## the gas-phase ligand exchange YCl3 + Si2H6 → YHCl2 + SiH3SiH2Cl
ωB97M-V//ωB97X-D3(BJ) results
remark: not checked against measurements
heat of reaction ΔH at 298 K: 142.3 kJ mol⁻¹
Gibbs free energy of reaction at 100 °C and 1 bar: 131.4 kJ mol⁻¹
Gibbs free energy of reaction at 200 °C and 1 bar: 128.2 kJ mol⁻¹
Gibbs free energy of reaction at 300 °C and 1 bar: 124.8 kJ mol⁻¹
Gibbs free energy of reaction at 400 °C and 1 bar: 121.3 kJ mol⁻¹

## an isolated pair of neutral Cs and Ir atoms, lowest electronic state found, classical scattering by the repulsive part of the potential, by centre-of-mass energy
scalar-relativistic r²SCAN results
remark: not checked against measurements
momentum-transfer cross section at 100 eV: 5.65 Å²
momentum-transfer cross section at 300 eV: 3.82 Å²
momentum-transfer cross section at 1000 eV: 2.24 Å²
momentum-transfer cross section at 3000 eV: 1.26 Å²

## dissociative electron ionisation of an isolated OsF$_{3}$ molecule into OsF$_{2}$⁺, atomic fluorine and 2 outgoing electrons
r²SCAN-D4//ωB97X-D3(BJ) results
remark: not checked against measurements
thermochemical reaction threshold ΔE(0 K): 13.90 eV

## formation of SiF(OH)(NH$_{2}$)$_{2}$ and SiH$_{3}$(OH) from HF and Si(OH)(NH$_{2}$)$_{2}$(OSiH$_{3}$) in aqueous solution, undissociated molecules at 1 mol/L in pure water, no explicit solvent
ωB97M-V/SMD//B3LYP-D4 results
remark: checked against only a few measurements; the continuum hydrates HF too weakly
ΔG of reaction (25 °C): -36.8 kJ mol⁻¹
electronic reaction energy: -30.0 kJ mol⁻¹

## two-atom system of uncharged Ti and Lu in free space, lowest electronic state found, relative to the separate atoms
scalar-relativistic Hartree-Fock results
remark: not checked against measurements
interatomic potential energy U(r) at r = 2.2 Å: 1.679 eV

## F-loss channel forming IF$_{4}$⁻ in DEA to gaseous IF$_{5}$
ωB97M-V//ωB97X-D3(BJ) results
remark: not checked against measurements
thermochemical reaction threshold ΔE(0 K): -1.01 eV

## Re single atom on pristine 1H-phase WSe$_{2}$ monolayer, free-standing
r²SCAN+rVV10 results
remark: this method missed its lab check
E$_{f}$ of the penetration transition state (μ_Re = bulk Re): 7.19 eV

## hydroxylated monoclinic HfO2(-111), with 2.3 terminal OH and 2.3 bridging OH per nm², S atom (bonded to H and C, and to Hf of the surface; donating an H bond to O) of intact adsorbed BuSH, coverage 0.76 per nm²
HSE06 ΔSCF on r²SCAN+rVV10 geometries results
remark: not checked against measurements
core-level S 2p3/2 binding-energy shift (relative to S bonded to H and C in gaseous BuSH): -0.77 eV

## Ru(0001), with a quarter layer of O in hcp hollows (2×2), C atom (in C3H9Si; bonded to 3 H and Si; one of 3 alike) of reacted SiMe3Cl (split into C3H9Si (on O) and Cl (on Ru)), coverage 0.99 per nm²
PBEsol ΔSCF on r²SCAN+rVV10 geometries results
remark: not checked against measurements; other products may be lower
ΔBE(C 1s) vs. C bonded to 3 H and Si in Me3SiCl(g) after adding Φ of the adsorbate-free surface: -1.05 eV

## 4H-silicon carbide, Cr$_\text{Si}$ defect, 4H polytype, charge 0, spin 1, on the quasi-cubic site of Si, about C3v symmetry, nucleus: Cr with 4 C at 1.94 to 1.97 Å, part of the defect and with the most spin
DFT-HSE06 results
remark: not checked against measurements
eQV_zz/h at the ⁵³Cr nucleus: -2.71 MHz
asymmetry parameter η: 0.00

## α-cristobalite SiO2(101) with 4.9 F per nm², etch step (*O)3SiF + CF4(g) → (*O)2SiF2 + *OCF3 (CF4 breaking the Si-O back bond), 1.63 nm² cell
rev-vdW-DF2//r²SCAN+rVV10 results
remark: r2SCAN+rVV10 missed its lab check on barriers
energy barrier from the adsorbed reactants to the transition state: 3.21 eV
saddle-point energy relative to the separated-reactant asymptote: 3.04 eV
reverse barrier height: 2.47 eV
overall energy barrier (largest rise from any state to a later one): 3.21 eV

## two-atom system of uncharged C and Ne in free space, lowest electronic state found, the interaction energy over the bare nuclei's repulsion
scalar-relativistic r²SCAN results
remark: not checked against measurements
screening function of the repulsive pair potential at 0.3 Å: 0.232
screening function of the repulsive pair potential at 0.35 Å: 0.193
screening function of the repulsive pair potential at 0.4 Å: 0.158
screening function of the repulsive pair potential at 0.45 Å: 0.128
screening function of the repulsive pair potential at 0.5 Å: 0.103
screening function of the repulsive pair potential at 0.6 Å: 0.0668

## AlN glass, reaction Al-N + HF → Al-F + H-N of one molecule with one Al-N bond, at one 1.99 Å bond picked as typical, with the attacked Al bonded to 4 N, and the leaving N to 4 Al at angles of 102°, 103° and 126° to the bond, in the product
r²SCAN+rVV10 results
remark: a learned potential made the glass; other bonds change too; the molecule falls apart with no barrier
separation between the Al under attack and the departing N: 3.29 Å
interatomic distance from the attacked Al center to the F of the reacting molecule: 1.77 Å
distance between the attacking molecule's fluorine and the transferring hydrogen: 3.17 Å
r(leaving N···transferred H): 1.03 Å

## amorphous InGaZnO_x (In/Ga/Zn molar ratio 3/2/1), Ga atom (bonded to 4 O; 3.80 Å from the defect) at an O vacancy holding two H (charge 0; as two H on metals; the missing O was bonded to 2 In, 1 Ga and 1 Zn; nearest metals Zn at 1.9 Å, Ga at 2.1 Å, In at 2.5 Å, In at 3.1 Å and In at 3.6 Å)
HSE06 on r²SCAN geometries results
remark: such values missed their lab check; a learned potential made the glass
⁷¹Ga quadrupole coupling C_Q (eQV_zz/h): 29.8 MHz

## the aqueous cleavage of the Si-C bond of Si(CH2SiH3)2F-CH2SiH3 (a cluster model of SiC or SiCO) by F⁻, 3 further explicit waters, etchant at 1 mol/L, associative path
PBE0-D3(BJ)/SMD//B3LYP-D4 results
remark: this method missed its lab check; the change with temperature is unreliable
log10 of the Eyring rate constant per bond (s⁻¹) at 80 °C and 1 M etchant: -12.8

## bare anatase TiO2(101), recoil ejection of O from the surface, kick along the outward normal to the O atom, which has 3 O-Ti bonds to the surface and lies 0.64 Å below the highest atom, 1.16 nm² cell at 0 K
PBEsol on r²SCAN geometries results
remark: not checked against measurements
frozen-geometry removal energy E$_{rem}$ of neutral O: 9.16 eV